{"compound": "monoclinic BaSrLaTaO6", "space_group": "Cm", "system": "under uniaxial strain of -3% in the [001] direction", "method": "DFT-HSE06", "distance from La to its farthest first-shell neighbor [Å]": 2.421, "mean transverse strain ε_trans [%]": 1.113}
{"compound": "orthorhombic La2FeRhGe4", "space_group": "Amm2", "method": "DFT-r2SCAN", "distance from La to its farthest first-shell neighbor [Å]": 3.719}
{"compound": "LaIrPd", "space_group": "Imma", "system": "+3% biaxial strain in the (001) plane", "method": "DFT-r2SCAN", "distance from La to its farthest first-shell neighbor [Å]": 3.435, "out-of-plane strain ε_⊥ for the (001) orientation [%]": -4.033}
{"compound": "monoclinic LaAlTiO5", "space_group": "C2/c", "system": "+1.5% equibiaxial strain in (001)", "method": "DFT-HSE06", "distance from La to its farthest first-shell neighbor [Å]": 2.624, "out-of-plane strain ε_⊥ for the (001) orientation [%]": -0.909}
{"compound": "La2CuO4", "space_group": "Cmce", "system": "+3% biaxial strain in the (001) plane", "method": "DFT-r2SCAN", "distance from La to its farthest first-shell neighbor [Å]": 2.814, "out-of-plane strain ε_⊥ for the (001) orientation [%]": -3.469}
{"compound": "orthorhombic La2Rh2PdSn3", "space_group": "Amm2", "method": "DFT-r2SCAN", "distance from La to its farthest first-shell neighbor [Å]": 3.601}
{"compound": "double perovskite LiLa2NbO6", "system": "+2.4% equibiaxial strain in (001)", "method": "DFT-HSE06", "distance from La to its farthest first-shell neighbor [Å]": 2.760, "out-of-plane strain ε_⊥ for the (001) orientation [%]": -2.225}
{"compound": "monoclinic LaPd4Al3", "space_group": "C2/m", "system": "+1% equibiaxial strain in (0001)", "method": "DFT-r2SCAN", "distance from La to its farthest first-shell neighbor [Å]": 3.162, "out-of-plane strain ε_⊥ for the (0001) orientation [%]": -0.964}
{"compound": "La4PdAg3", "space_group": "Pmm2", "system": "+1.5% biaxial strain in the (001) plane", "method": "DFT-r2SCAN", "distance from La to its farthest first-shell neighbor [Å]": 3.337, "out-of-plane strain ε_⊥ for the (001) orientation [%]": -1.964}
{"compound": "monoclinic LaMoN3", "space_group": "P21/m", "system": "+2% equibiaxial strain in (001)", "method": "DFT-HSE06", "distance from La to its farthest first-shell neighbor [Å]": 2.579}
{"compound": "orthorhombic La4Ir3Zn", "space_group": "Pmm2", "system": "under uniaxial strain of +3% in the [100] direction", "method": "DFT-r2SCAN", "distance from La to its farthest first-shell neighbor [Å]": 3.386, "mean transverse strain ε_trans [%]": -1.099}
{"compound": "orthorhombic LaZn4Ga2", "space_group": "Cmmm", "system": "under an applied pressure of 20 GPa", "method": "DFT-r2SCAN", "distance from La to its farthest first-shell neighbor [Å]": 3.267, "change in cell volume [%]": -15.46}